Relaxed structures from a DFT study of these cases:
- the Σ9 (114)[1-10] symmetric tilt grain boundary in fcc Cu; pulled along its normal at 0 K with the lateral lattice held, 54-site bicrystal 2.5 Å across at its narrowest with boundaries 12 Å apart
- a perfect crystal of fcc Cu; pulled normal to (114) at 0 K with the lateral lattice held and no shear, in its smallest cell

They can include metastable forms, forms that only their symmetry keeps from distorting, and reference structures, such as a clean host or a free molecule. Many lattices were held, and may come from another functional. Learned potentials proposed many of the starting structures, and made any amorphous part.

A periodic cell (54 Cu atoms), relaxed in r2SCAN with the lattice held, which leaves a tensile stress of 1.6 GPa along z:
54
Lattice="2.5334 0 0 0 10.7484 0 0 0 23.0383" pbc="T T T"
Cu 0.63 8.011 0.041
Cu 0.63 4.659 0.607
Cu 0.63 0.597 1.018
Cu 1.896 6.623 1.588
Cu 1.895 9.241 2.016
Cu 0.627 2.76 2.153
Cu 0.63 5.054 3.036
Cu 1.895 0.843 3.168
Cu 0.632 7.489 3.586
Cu 1.895 3.275 4.234
Cu 0.627 9.786 4.315
Cu 1.898 5.747 5.06
Cu 0.627 1.417 5.261
Cu 1.898 8.064 5.764
Cu 0.63 3.96 6.266
Cu 1.893 10.379 6.467
Cu 0.632 6.34 7.211
Cu 1.894 2.102 7.292
Cu 0.627 8.638 7.941
Cu 1.897 4.534 8.358
Cu 0.626 0.324 8.491
Cu 0.629 2.617 9.374
Cu 1.897 6.885 9.511
Cu 1.894 9.504 9.939
Cu 0.63 4.78 10.509
Cu 0.628 0.718 10.921
Cu 0.629 8.117 11.487
Cu 1.895 2.736 11.561
Cu 1.895 6.096 12.124
Cu 1.896 10.158 12.541
Cu 0.628 4.131 13.105
Cu 0.628 1.511 13.538
Cu 1.895 7.993 13.673
Cu 1.892 5.7 14.554
Cu 0.629 9.909 14.69
Cu 1.894 3.264 15.105
Cu 1.896 0.966 15.837
Cu 0.627 7.478 15.754
Cu 0.626 5.005 16.579
Cu 1.895 9.335 16.782
Cu 0.63 2.69 17.283
Cu 1.893 6.792 17.785
Cu 0.629 0.374 17.987
Cu 1.894 4.412 18.73
Cu 0.628 8.649 18.812
Cu 1.898 2.115 19.462
Cu 0.627 6.217 19.877
Cu 1.895 10.427 20.012
Cu 1.894 8.133 20.892
Cu 0.629 3.867 21.028
Cu 0.629 1.248 21.459
Cu 1.896 5.968 22.026
Cu 1.897 10.031 22.441
Cu 1.895 2.64 23.004

A periodic cell (54 Cu atoms), relaxed in r2SCAN with the lattice held, which leaves a tensile stress of 6.7 GPa along z:
54
Lattice="2.5334 0 0 0 10.7484 0 0 0 23.7294" pbc="T T T"
Cu 0.629 8.051 0.027
Cu 0.63 4.729 0.633
Cu 0.63 0.623 1.069
Cu 1.895 6.697 1.65
Cu 1.896 9.276 2.096
Cu 0.628 2.805 2.202
Cu 0.628 5.098 3.111
Cu 1.896 0.88 3.272
Cu 0.629 7.518 3.713
Cu 1.895 3.298 4.335
Cu 0.629 9.82 4.474
Cu 1.894 5.74 5.198
Cu 0.628 1.443 5.432
Cu 1.896 8.063 5.938
Cu 0.627 3.933 6.44
Cu 1.896 10.386 6.677
Cu 0.627 6.306 7.399
Cu 1.894 2.078 7.537
Cu 0.63 8.608 8.163
Cu 1.893 4.497 8.599
Cu 0.628 0.279 8.764
Cu 0.625 2.573 9.67
Cu 1.896 6.85 9.776
Cu 1.895 9.429 10.227
Cu 0.629 4.756 10.801
Cu 0.629 0.65 11.242
Cu 0.628 8.067 11.844
Cu 1.894 2.699 11.892
Cu 1.896 6.02 12.498
Cu 1.895 10.126 12.934
Cu 0.628 4.053 13.515
Cu 0.629 1.474 13.96
Cu 1.893 7.945 14.067
Cu 1.893 5.651 14.976
Cu 0.627 9.869 15.136
Cu 1.896 3.232 15.578
Cu 0.627 7.451 16.2
Cu 1.895 0.93 16.339
Cu 0.627 5.009 17.063
Cu 1.894 9.306 17.297
Cu 0.63 2.686 17.802
Cu 1.893 6.817 18.305
Cu 0.628 0.364 18.541
Cu 1.895 4.444 19.264
Cu 0.627 8.672 19.402
Cu 1.897 2.142 20.028
Cu 0.628 6.253 20.464
Cu 1.894 10.471 20.629
Cu 1.894 8.177 21.535
Cu 0.63 3.9 21.64
Cu 0.629 1.321 22.091
Cu 1.896 5.994 22.666
Cu 1.896 10.099 23.106
Cu 1.896 2.682 23.708

A periodic cell (54 Cu atoms), relaxed in r2SCAN with the lattice held, which leaves a tensile stress of 10.5 GPa along z:
54
Lattice="2.5334 0 0 0 10.7484 0 0 0 24.4206" pbc="T T T"
Cu 0.63 8.081 0.018
Cu 0.629 4.789 0.66
Cu 0.629 0.628 1.127
Cu 1.896 6.759 1.718
Cu 0.631 2.836 2.246
Cu 1.896 9.302 2.191
Cu 0.629 5.129 3.188
Cu 1.896 0.908 3.378
Cu 0.629 7.542 3.837
Cu 1.896 3.311 4.436
Cu 0.629 9.848 4.636
Cu 1.896 5.734 5.329
Cu 0.629 1.464 5.607
Cu 1.896 8.062 6.107
Cu 0.629 3.916 6.61
Cu 1.896 10.392 6.884
Cu 0.63 6.277 7.579
Cu 1.896 2.07 7.781
Cu 0.63 8.583 8.374
Cu 1.897 4.47 8.843
Cu 0.63 0.249 9.022
Cu 0.631 2.541 9.972
Cu 1.898 6.824 10.028
Cu 1.897 9.367 10.487
Cu 0.631 4.746 11.098
Cu 0.631 0.582 11.55
Cu 1.898 2.662 12.234
Cu 0.631 8.071 12.203
Cu 1.899 5.983 12.866
Cu 1.898 10.143 13.348
Cu 0.632 4.007 13.919
Cu 0.632 1.464 14.411
Cu 1.896 7.929 14.459
Cu 1.898 5.632 15.394
Cu 0.631 9.854 15.595
Cu 1.899 3.221 16.044
Cu 0.631 7.449 16.646
Cu 1.898 0.914 16.852
Cu 0.632 5.025 17.536
Cu 1.898 9.296 17.82
Cu 0.632 2.696 18.318
Cu 1.898 6.842 18.819
Cu 0.63 0.367 19.099
Cu 1.899 4.479 19.786
Cu 0.631 8.688 19.991
Cu 1.897 2.173 20.589
Cu 0.632 6.285 21.048
Cu 1.897 10.507 21.238
Cu 0.63 3.929 22.232
Cu 1.899 8.212 22.18
Cu 0.63 1.386 22.708
Cu 1.896 6.003 23.299
Cu 1.896 10.164 23.765
Cu 1.897 2.707 24.407

A periodic cell (54 Cu atoms), relaxed in r2SCAN with the lattice held, which leaves a tensile stress of 13.1 GPa along z:
54
Lattice="2.5334 0 0 0 10.7484 0 0 0 25.1117" pbc="T T T"
Cu 0.633 5.099 0.75
Cu 0.632 0.75 1.056
Cu 1.899 6.986 1.928
Cu 0.632 2.981 2.193
Cu 1.897 9.484 2.389
Cu 0.631 5.226 3.306
Cu 1.898 1.048 3.416
Cu 0.631 7.621 4.044
Cu 1.897 3.357 4.504
Cu 0.631 9.953 4.775
Cu 1.897 5.724 5.5
Cu 0.631 1.516 5.765
Cu 1.898 8.066 6.278
Cu 0.631 3.863 6.792
Cu 1.898 10.406 7.058
Cu 0.63 6.177 7.779
Cu 1.898 2.023 8.055
Cu 0.632 8.509 8.514
Cu 1.897 4.332 9.14
Cu 0.631 0.155 9.253
Cu 1.897 6.649 10.149
Cu 0.631 2.404 10.368
Cu 1.9 9.143 10.633
Cu 0.632 4.644 11.498
Cu 0.634 0.284 11.808
Cu 1.9 2.346 12.718
Cu 0.634 8.421 12.698
Cu 1.9 6.161 13.141
Cu 1.901 10.408 13.917
Cu 0.634 4.059 14.185
Cu 1.902 8.037 14.888
Cu 0.634 1.587 15.047
Cu 1.902 5.678 15.736
Cu 0.635 9.902 16.136
Cu 1.901 3.302 16.507
Cu 0.635 7.468 17.088
Cu 1.902 0.952 17.418
Cu 0.635 5.053 17.969
Cu 1.901 9.291 18.367
Cu 0.635 2.695 18.838
Cu 1.902 6.847 19.307
Cu 0.634 0.336 19.705
Cu 1.902 4.438 20.258
Cu 0.635 8.67 20.585
Cu 1.901 2.088 21.168
Cu 0.635 6.237 21.539
Cu 1.901 10.459 21.937
Cu 0.634 3.805 22.631
Cu 1.901 8.102 22.787
Cu 0.634 1.33 23.485
Cu 1.901 5.735 23.758
Cu 1.899 9.976 24.534
Cu 1.9 3.035 24.957
Cu 0.633 7.722 24.981

A periodic cell (54 Cu atoms), relaxed in r2SCAN with the lattice held, which leaves a tensile stress of 15.3 GPa along z:
54
Lattice="2.5334 0 0 0 10.7484 0 0 0 25.8029" pbc="T T T"
Cu 0.638 5.152 0.766
Cu 0.633 0.516 1.257
Cu 1.901 7.027 1.98
Cu 0.641 2.946 2.155
Cu 1.896 9.451 2.729
Cu 0.63 5.215 3.347
Cu 1.903 1.073 3.553
Cu 0.631 7.606 4.174
Cu 1.898 3.362 4.591
Cu 0.632 9.962 5.013
Cu 1.896 5.718 5.591
Cu 0.632 1.54 5.948
Cu 1.897 8.079 6.447
Cu 0.632 3.865 6.947
Cu 1.899 10.438 7.305
Cu 0.628 6.195 7.878
Cu 1.899 2.043 8.307
Cu 0.631 8.553 8.719
Cu 1.902 4.331 9.338
Cu 0.632 0.192 9.555
Cu 1.891 6.708 10.154
Cu 0.644 2.458 10.753
Cu 1.903 9.123 10.918
Cu 0.629 4.906 11.616
Cu 0.64 0.24 12.137
Cu 0.639 8.408 13.068
Cu 1.908 2.187 13.232
Cu 1.9 6.065 13.584
Cu 1.908 10.389 14.316
Cu 0.641 3.977 14.671
Cu 1.909 8.007 15.294
Cu 0.642 1.53 15.559
Cu 1.911 5.646 16.196
Cu 0.643 9.868 16.59
Cu 1.91 3.271 17.016
Cu 0.644 7.453 17.549
Cu 1.909 0.912 17.934
Cu 0.644 5.048 18.463
Cu 1.911 9.267 18.882
Cu 0.643 2.683 19.356
Cu 1.911 6.849 19.828
Cu 0.643 0.319 20.251
Cu 1.91 4.452 20.778
Cu 0.644 8.665 21.159
Cu 1.908 2.095 21.7
Cu 0.642 6.246 22.116
Cu 1.911 10.472 22.52
Cu 0.641 3.831 23.155
Cu 1.908 8.108 23.408
Cu 0.64 1.386 24.063
Cu 1.906 5.725 24.386
Cu 1.902 10.042 25.129
Cu 1.906 3.186 25.492
Cu 0.638 7.707 25.627

A periodic cell (54 Cu atoms), relaxed in r2SCAN with the lattice held, which leaves a tensile stress of 16.3 GPa along z:
54
Lattice="2.5334 0 0 0 10.7484 0 0 0 26.494" pbc="T T T"
Cu 0.639 5.125 0.763
Cu 0.633 0.328 1.456
Cu 1.902 7 2.024
Cu 0.623 2.885 2.362
Cu 1.9 9.379 2.96
Cu 0.632 5.19 3.408
Cu 1.894 1.027 3.715
Cu 0.633 7.557 4.304
Cu 1.895 3.352 4.726
Cu 0.631 9.94 5.213
Cu 1.898 5.71 5.707
Cu 0.628 1.537 6.12
Cu 1.898 8.084 6.608
Cu 0.629 3.877 7.092
Cu 1.896 10.454 7.513
Cu 0.63 6.228 8.002
Cu 1.895 2.059 8.485
Cu 0.631 8.611 8.915
Cu 1.895 4.396 9.489
Cu 0.631 0.22 9.824
Cu 1.897 6.789 10.254
Cu 0.627 2.538 10.815
Cu 1.901 9.155 11.211
Cu 0.631 5.097 11.753
Cu 0.637 0.268 12.487
Cu 0.637 8.38 13.427
Cu 1.904 2.005 13.93
Cu 1.901 5.949 13.983
Cu 1.905 10.319 14.734
Cu 0.637 3.897 15.233
Cu 1.907 7.952 15.697
Cu 0.639 1.439 16.15
Cu 1.905 5.618 16.671
Cu 0.64 9.801 17.064
Cu 1.906 3.242 17.557
Cu 0.64 7.431 18.024
Cu 1.907 0.866 18.464
Cu 0.639 5.049 18.968
Cu 1.907 9.242 19.404
Cu 0.641 2.679 19.88
Cu 1.906 6.863 20.349
Cu 0.64 0.31 20.787
Cu 1.907 4.491 21.297
Cu 0.64 8.676 21.727
Cu 1.907 2.118 22.205
Cu 0.639 6.301 22.688
Cu 1.907 10.493 23.082
Cu 0.64 3.914 23.624
Cu 1.906 8.156 24.043
Cu 0.639 1.465 24.536
Cu 1.906 5.787 25.011
Cu 1.903 10.161 25.757
Cu 1.906 3.35 25.866
Cu 0.638 7.736 26.304

A periodic cell (54 Cu atoms), relaxed in PBEsol with the lattice held, which leaves a tensile stress of 1.5 GPa along z:
54
Lattice="2.5238 0 0 0 10.7077 0 0 0 22.9509" pbc="T T T"
Cu 0.629 7.98 0.034
Cu 0.629 4.637 0.598
Cu 0.628 0.59 1.012
Cu 1.891 6.595 1.575
Cu 1.89 9.202 2.005
Cu 0.629 2.749 2.141
Cu 0.628 5.033 3.017
Cu 1.89 0.838 3.151
Cu 0.63 7.458 3.567
Cu 1.891 3.262 4.214
Cu 0.628 9.748 4.294
Cu 1.891 5.723 5.034
Cu 0.628 1.41 5.236
Cu 1.892 8.031 5.736
Cu 0.629 3.944 6.237
Cu 1.89 10.338 6.438
Cu 0.628 6.313 7.177
Cu 1.891 2.092 7.26
Cu 0.628 8.603 7.906
Cu 1.891 4.515 8.322
Cu 0.628 0.321 8.456
Cu 0.629 2.605 9.332
Cu 1.891 6.857 9.468
Cu 1.891 9.466 9.898
Cu 0.629 4.762 10.461
Cu 0.629 0.715 10.876
Cu 0.629 8.079 11.439
Cu 1.891 2.727 11.509
Cu 1.891 6.067 12.074
Cu 1.891 10.115 12.487
Cu 0.629 4.11 13.052
Cu 0.629 1.503 13.479
Cu 1.892 7.958 13.616
Cu 1.892 5.674 14.493
Cu 0.629 9.868 14.627
Cu 1.891 3.248 15.044
Cu 0.63 7.445 15.689
Cu 1.891 0.958 15.771
Cu 0.63 4.983 16.51
Cu 1.892 9.296 16.712
Cu 0.629 2.676 17.213
Cu 1.893 6.762 17.713
Cu 0.63 0.369 17.913
Cu 1.892 4.394 18.653
Cu 0.63 8.614 18.735
Cu 1.89 2.103 19.381
Cu 0.63 6.191 19.798
Cu 1.892 10.385 19.931
Cu 1.894 8.102 20.808
Cu 0.629 3.849 20.946
Cu 0.629 1.241 21.372
Cu 1.89 5.944 21.938
Cu 1.89 9.992 22.351
Cu 1.891 2.625 22.915

A periodic cell (54 Cu atoms), relaxed in PBEsol with the lattice held, which leaves a tensile stress of 6.8 GPa along z:
54
Lattice="2.5238 0 0 0 10.7077 0 0 0 23.6394" pbc="T T T"
Cu 0.623 8.02 0.023
Cu 0.623 4.712 0.628
Cu 0.624 0.62 1.063
Cu 1.885 6.672 1.64
Cu 1.885 9.24 2.082
Cu 0.623 2.795 2.19
Cu 0.622 5.079 3.094
Cu 1.885 0.878 3.255
Cu 0.624 7.49 3.695
Cu 1.885 3.287 4.314
Cu 0.623 9.785 4.455
Cu 1.884 5.719 5.173
Cu 0.623 1.439 5.408
Cu 1.885 8.034 5.911
Cu 0.623 3.92 6.411
Cu 1.885 10.348 6.648
Cu 0.623 6.282 7.366
Cu 1.885 2.072 7.506
Cu 0.625 8.577 8.127
Cu 1.884 4.481 8.564
Cu 0.624 0.28 8.728
Cu 0.622 2.564 9.63
Cu 1.885 6.827 9.736
Cu 1.886 9.395 10.184
Cu 0.623 4.74 10.756
Cu 0.623 0.649 11.195
Cu 1.884 2.69 11.843
Cu 0.624 8.04 11.797
Cu 1.885 6.001 12.447
Cu 1.885 10.092 12.883
Cu 0.622 4.04 13.459
Cu 0.623 1.471 13.903
Cu 1.887 7.917 14.01
Cu 1.883 5.632 14.913
Cu 0.625 9.834 15.075
Cu 1.884 3.222 15.515
Cu 0.623 7.425 16.135
Cu 1.888 0.927 16.275
Cu 0.621 4.992 16.992
Cu 1.886 9.272 17.228
Cu 0.625 2.678 17.731
Cu 1.884 6.791 18.231
Cu 0.625 0.363 18.469
Cu 1.883 4.428 19.185
Cu 0.623 8.64 19.325
Cu 1.889 2.133 19.948
Cu 0.622 6.23 20.383
Cu 1.886 10.431 20.549
Cu 1.883 8.146 21.45
Cu 0.624 3.884 21.556
Cu 0.624 1.315 22.004
Cu 1.885 5.97 22.574
Cu 1.886 10.061 23.015
Cu 1.886 2.672 23.616

A periodic cell (54 Cu atoms), relaxed in PBEsol with the lattice held, which leaves a tensile stress of 10.8 GPa along z:
54
Lattice="2.5238 0 0 0 10.7077 0 0 0 24.328" pbc="T T T"
Cu 0.624 8.039 0.015
Cu 0.624 4.761 0.655
Cu 0.624 0.615 1.121
Cu 1.885 6.724 1.708
Cu 0.622 2.817 2.235
Cu 1.886 9.258 2.18
Cu 0.623 5.103 3.17
Cu 1.884 0.897 3.362
Cu 0.623 7.509 3.819
Cu 1.884 3.292 4.414
Cu 0.623 9.807 4.622
Cu 1.884 5.709 5.302
Cu 0.623 1.455 5.585
Cu 1.884 8.031 6.081
Cu 0.622 3.899 6.578
Cu 1.886 10.352 6.862
Cu 0.62 6.255 7.541
Cu 1.884 2.061 7.75
Cu 0.625 8.553 8.345
Cu 1.883 4.455 8.8
Cu 0.624 0.251 8.993
Cu 0.619 2.536 9.929
Cu 1.888 6.803 9.98
Cu 1.887 9.337 10.456
Cu 0.624 4.739 11.041
Cu 0.625 0.593 11.509
Cu 0.626 8.017 12.147
Cu 1.885 2.669 12.179
Cu 1.886 5.942 12.82
Cu 1.887 10.089 13.284
Cu 0.622 3.98 13.874
Cu 0.623 1.446 14.346
Cu 1.891 7.887 14.398
Cu 1.883 5.603 15.336
Cu 0.627 9.807 15.526
Cu 1.883 3.197 15.984
Cu 0.625 7.414 16.577
Cu 1.89 0.898 16.785
Cu 0.622 4.996 17.467
Cu 1.887 9.251 17.748
Cu 0.627 2.674 18.246
Cu 1.885 6.808 18.742
Cu 0.625 0.354 19.025
Cu 1.885 4.451 19.706
Cu 0.624 8.645 19.913
Cu 1.887 2.154 20.508
Cu 0.624 6.251 20.964
Cu 1.886 10.455 21.156
Cu 0.624 3.904 22.146
Cu 1.886 8.171 22.093
Cu 0.624 1.369 22.619
Cu 1.885 5.968 23.206
Cu 1.886 10.114 23.673
Cu 1.885 2.686 24.312

A periodic cell (54 Cu atoms), relaxed in PBEsol with the lattice held, which leaves a tensile stress of 13.4 GPa along z:
54
Lattice="2.5238 0 0 0 10.7077 0 0 0 25.0165" pbc="T T T"
Cu 0.622 5.135 0.773
Cu 0.628 0.797 1.057
Cu 1.884 7.108 1.919
Cu 0.629 3.071 2.188
Cu 1.892 9.596 2.455
Cu 0.622 5.377 3.288
Cu 1.891 1.205 3.431
Cu 0.624 7.804 4.031
Cu 1.886 3.541 4.472
Cu 0.63 10.129 4.829
Cu 1.885 5.971 5.447
Cu 0.625 1.739 5.755
Cu 1.889 8.332 6.284
Cu 0.624 4.131 6.704
Cu 1.889 10.651 7.138
Cu 0.625 6.536 7.677
Cu 1.886 2.297 7.99
Cu 0.627 8.866 8.593
Cu 1.886 4.704 8.924
Cu 0.625 0.489 9.396
Cu 1.888 7.107 10
Cu 0.624 2.823 10.169
Cu 1.887 9.516 10.93
Cu 0.625 5.185 11.129
Cu 0.625 0.881 12.015
Cu 1.886 3.149 12.308
Cu 0.625 7.685 12.348
Cu 1.886 5.562 13.282
Cu 1.887 9.898 13.563
Cu 0.623 3.593 14.429
Cu 1.886 7.626 14.696
Cu 0.626 1.103 14.954
Cu 1.884 5.321 15.798
Cu 0.624 9.494 15.936
Cu 1.885 2.895 16.539
Cu 0.623 7.158 16.98
Cu 1.887 0.569 17.333
Cu 0.622 4.726 17.956
Cu 1.885 8.96 18.261
Cu 0.623 2.366 18.791
Cu 1.884 6.567 19.211
Cu 0.625 0.048 19.645
Cu 1.885 4.161 20.185
Cu 0.623 8.402 20.496
Cu 1.886 1.832 21.1
Cu 0.622 5.994 21.43
Cu 1.887 10.21 21.903
Cu 0.623 3.59 22.509
Cu 1.884 7.875 22.675
Cu 0.625 1.18 23.439
Cu 1.885 5.512 23.636
Cu 1.887 9.815 24.521
Cu 0.622 7.546 24.812
Cu 1.887 3.013 24.857

A periodic cell (54 Cu atoms), relaxed in PBEsol with the lattice held, which leaves a tensile stress of 16.5 GPa along z:
54
Lattice="2.5238 0 0 0 10.7077 0 0 0 25.705" pbc="T T T"
Cu 0.632 5.151 0.795
Cu 0.632 0.78 1.088
Cu 1.891 7.141 1.962
Cu 0.621 3.08 2.24
Cu 1.893 9.627 2.626
Cu 0.626 5.398 3.359
Cu 1.885 1.241 3.552
Cu 0.63 7.818 4.138
Cu 1.887 3.567 4.594
Cu 0.626 10.155 4.992
Cu 1.888 5.981 5.574
Cu 0.625 1.77 5.935
Cu 1.889 8.341 6.446
Cu 0.626 4.15 6.892
Cu 1.888 10.667 7.339
Cu 0.626 6.539 7.86
Cu 1.888 2.317 8.225
Cu 0.626 8.866 8.804
Cu 1.888 4.721 9.175
Cu 0.627 0.491 9.633
Cu 1.887 7.114 10.247
Cu 0.627 2.836 10.451
Cu 1.89 9.508 11.209
Cu 0.625 5.206 11.439
Cu 0.627 0.864 12.277
Cu 1.889 3.158 12.627
Cu 0.629 7.683 12.687
Cu 1.886 5.547 13.647
Cu 1.89 9.917 13.941
Cu 0.627 3.556 14.814
Cu 1.899 7.618 15.093
Cu 0.627 1.07 15.48
Cu 1.889 5.299 16.212
Cu 0.637 9.457 16.405
Cu 1.889 2.879 16.991
Cu 0.63 7.132 17.447
Cu 1.895 0.542 17.847
Cu 0.628 4.717 18.426
Cu 1.893 8.928 18.788
Cu 0.63 2.356 19.299
Cu 1.89 6.548 19.746
Cu 0.633 0.03 20.191
Cu 1.891 4.159 20.711
Cu 0.63 8.381 21.079
Cu 1.895 1.831 21.657
Cu 0.629 5.976 22.028
Cu 1.891 10.208 22.487
Cu 0.631 3.582 23.102
Cu 1.892 7.863 23.304
Cu 0.63 1.189 24.064
Cu 1.893 5.492 24.291
Cu 1.893 9.832 25.131
Cu 1.891 3.014 25.541
Cu 0.63 7.539 25.48

A periodic cell (54 Cu atoms), relaxed in PBEsol with the lattice held, which leaves a tensile stress of 18.9 GPa along z:
54
Lattice="2.5238 0 0 0 10.7077 0 0 0 26.3936" pbc="T T T"
Cu 0.634 5.144 0.811
Cu 0.628 0.748 1.12
Cu 1.893 7.141 2.008
Cu 0.622 3.066 2.297
Cu 1.887 9.635 2.795
Cu 0.629 5.394 3.434
Cu 1.884 1.255 3.68
Cu 0.628 7.809 4.246
Cu 1.891 3.572 4.722
Cu 0.623 10.158 5.154
Cu 1.889 5.972 5.704
Cu 0.627 1.78 6.112
Cu 1.886 8.335 6.609
Cu 0.626 4.151 7.08
Cu 1.889 10.669 7.535
Cu 0.624 6.529 8.04
Cu 1.888 2.325 8.457
Cu 0.628 8.857 9.013
Cu 1.886 4.727 9.424
Cu 0.625 0.487 9.866
Cu 1.888 7.11 10.487
Cu 0.625 2.842 10.732
Cu 1.888 9.494 11.474
Cu 0.624 5.222 11.746
Cu 0.626 0.846 12.525
Cu 1.888 3.168 12.948
Cu 0.628 7.694 13.035
Cu 1.884 5.546 14.008
Cu 1.887 9.943 14.314
Cu 0.625 3.55 15.205
Cu 1.91 7.626 15.493
Cu 0.626 1.057 15.993
Cu 1.888 5.298 16.631
Cu 0.647 9.436 16.877
Cu 1.889 2.884 17.443
Cu 0.631 7.121 17.919
Cu 1.903 0.534 18.35
Cu 0.627 4.718 18.902
Cu 1.895 8.912 19.31
Cu 0.637 2.356 19.806
Cu 1.889 6.54 20.278
Cu 0.636 0.024 20.732
Cu 1.895 4.164 21.238
Cu 0.627 8.368 21.654
Cu 1.903 1.835 22.208
Cu 0.632 5.965 22.621
Cu 1.885 10.206 23.063
Cu 0.639 3.582 23.685
Cu 1.894 7.851 23.929
Cu 0.626 1.198 24.67
Cu 1.898 5.47 24.943
Cu 1.891 9.846 25.722
Cu 0.632 7.524 26.145
Cu 1.891 2.995 26.232

A periodic cell (54 Cu atoms), relaxed in PBEsol with the lattice held, which leaves a tensile stress of 19.8 GPa along z:
54
Lattice="2.5238 0 0 0 10.7077 0 0 0 26.7378" pbc="T T T"
Cu 0.625 5.142 0.823
Cu 0.628 0.748 1.134
Cu 1.887 7.137 2.038
Cu 0.644 3.06 2.335
Cu 1.888 9.636 2.888
Cu 0.626 5.39 3.48
Cu 1.905 1.263 3.754
Cu 0.625 7.802 4.308
Cu 1.89 3.576 4.795
Cu 0.634 10.158 5.24
Cu 1.887 5.971 5.778
Cu 0.631 1.786 6.207
Cu 1.892 8.333 6.701
Cu 0.628 4.154 7.18
Cu 1.893 10.671 7.638
Cu 0.629 6.525 8.141
Cu 1.891 2.329 8.578
Cu 0.628 8.855 9.122
Cu 1.891 4.729 9.552
Cu 0.632 0.488 9.984
Cu 1.888 7.106 10.606
Cu 0.628 2.847 10.878
Cu 1.891 9.486 11.598
Cu 0.627 5.234 11.905
Cu 0.627 0.837 12.651
Cu 1.889 3.178 13.112
Cu 0.63 7.71 13.218
Cu 1.887 5.553 14.191
Cu 1.886 9.95 14.511
Cu 0.627 3.558 15.406
Cu 1.904 7.633 15.703
Cu 0.62 1.059 16.255
Cu 1.891 5.304 16.848
Cu 0.639 9.433 17.12
Cu 1.886 2.892 17.677
Cu 0.633 7.12 18.162
Cu 1.892 0.537 18.608
Cu 0.628 4.724 19.145
Cu 1.897 8.911 19.574
Cu 0.624 2.361 20.068
Cu 1.891 6.541 20.548
Cu 0.632 0.023 21.006
Cu 1.886 4.168 21.509
Cu 0.632 8.366 21.946
Cu 1.89 1.838 22.49
Cu 0.626 5.966 22.92
Cu 1.897 10.206 23.353
Cu 0.626 3.588 23.974
Cu 1.888 7.845 24.245
Cu 0.632 1.208 24.968
Cu 1.888 5.46 25.274
Cu 1.892 9.855 26.018
Cu 0.627 7.515 26.48
Cu 1.892 2.983 26.59

A periodic cell (54 Cu atoms), relaxed in PBEsol with the lattice held, which leaves a tensile stress of 20.1 GPa along z:
54
Lattice="2.5238 0 0 0 10.7077 0 0 0 26.9099" pbc="T T T"
Cu 0.623 5.134 0.831
Cu 0.622 0.742 1.155
Cu 1.888 7.128 2.053
Cu 0.657 3.056 2.36
Cu 1.888 9.632 2.928
Cu 0.626 5.386 3.505
Cu 1.915 1.262 3.79
Cu 0.629 7.795 4.338
Cu 1.892 3.572 4.83
Cu 0.639 10.156 5.282
Cu 1.892 5.967 5.815
Cu 0.636 1.784 6.253
Cu 1.895 8.328 6.742
Cu 0.632 4.15 7.227
Cu 1.898 10.671 7.687
Cu 0.634 6.522 8.189
Cu 1.895 2.329 8.636
Cu 0.632 8.854 9.174
Cu 1.896 4.727 9.614
Cu 0.636 0.488 10.043
Cu 1.893 7.102 10.653
Cu 0.633 2.849 10.949
Cu 1.896 9.481 11.66
Cu 0.632 5.243 11.983
Cu 0.632 0.833 12.715
Cu 1.894 3.187 13.193
Cu 0.632 7.733 13.336
Cu 1.896 5.559 14.285
Cu 1.893 9.944 14.605
Cu 0.631 3.564 15.509
Cu 1.887 7.635 15.821
Cu 0.631 1.057 16.387
Cu 1.893 5.305 16.962
Cu 0.624 9.43 17.25
Cu 1.891 2.894 17.796
Cu 0.631 7.116 18.287
Cu 1.887 0.536 18.741
Cu 0.629 4.723 19.272
Cu 1.892 8.907 19.711
Cu 0.625 2.361 20.2
Cu 1.89 6.54 20.685
Cu 0.629 0.021 21.145
Cu 1.889 4.169 21.647
Cu 0.629 8.362 22.093
Cu 1.887 1.837 22.634
Cu 0.626 5.965 23.071
Cu 1.893 10.202 23.5
Cu 0.626 3.589 24.115
Cu 1.887 7.841 24.405
Cu 0.629 1.209 25.116
Cu 1.886 5.45 25.44
Cu 1.887 9.859 26.173
Cu 0.624 7.507 26.648
Cu 1.892 2.968 26.779

A periodic cell (54 Cu atoms), relaxed in RPBE with the lattice held, which leaves a tensile stress of 1.3 GPa along z:
54
Lattice="2.6022 0 0 0 11.0402 0 0 0 23.6637" pbc="T T T"
Cu 0.648 8.227 0.04
Cu 0.647 4.775 0.617
Cu 0.647 0.604 1.049
Cu 1.949 6.792 1.626
Cu 1.949 9.484 2.074
Cu 0.649 2.827 2.21
Cu 0.648 5.183 3.113
Cu 1.949 0.86 3.255
Cu 0.647 7.682 3.682
Cu 1.949 3.359 4.346
Cu 0.649 10.046 4.436
Cu 1.949 5.895 5.192
Cu 0.648 1.451 5.403
Cu 1.949 8.275 5.918
Cu 0.648 4.06 6.434
Cu 1.949 10.657 6.643
Cu 0.648 6.505 7.399
Cu 1.949 2.152 7.491
Cu 0.648 8.868 8.154
Cu 1.949 4.651 8.582
Cu 0.647 0.328 8.722
Cu 0.648 2.683 9.627
Cu 1.949 7.067 9.763
Cu 1.949 9.759 10.208
Cu 0.648 4.906 10.788
Cu 0.649 0.734 11.219
Cu 0.648 8.326 11.797
Cu 1.95 2.808 11.87
Cu 1.95 6.252 12.451
Cu 1.949 10.424 12.879
Cu 0.648 4.238 13.461
Cu 0.648 1.547 13.904
Cu 1.949 8.202 14.041
Cu 1.949 5.847 14.947
Cu 0.647 10.17 15.086
Cu 1.95 3.347 15.515
Cu 0.647 7.672 16.177
Cu 1.949 0.984 16.267
Cu 0.649 5.136 17.026
Cu 1.949 9.579 17.235
Cu 0.649 2.755 17.75
Cu 1.949 6.971 18.266
Cu 0.647 0.374 18.474
Cu 1.949 4.526 19.232
Cu 0.648 8.878 19.323
Cu 1.948 2.163 19.984
Cu 0.648 6.381 20.415
Cu 1.949 10.704 20.552
Cu 1.951 8.349 21.459
Cu 0.647 3.963 21.597
Cu 0.647 1.274 22.038
Cu 1.948 6.126 22.622
Cu 1.948 10.3 23.049
Cu 1.949 2.7 23.631
